First-principles data

r2SCAN meta-GGA run on ZrTi2Te6 in P-31m finished: near-Fermi-level density of states (DOS, window half-width ≈ 0.4 eV) = 0.416 states/eV per atom
DFT-LDA run on Fe6CoSi in P4/mmm, neutral Co vacancy, 32-atom cell finished: near-Fermi-level density of states (DOS, window half-width ≈ 0.4 eV) = 0.988 states/eV per atom, spin polarization P close to the Fermi level = -17.02 %, total spin moment per cell = 56.57 μB, maximum atom-resolved spin moment = 2.332 μB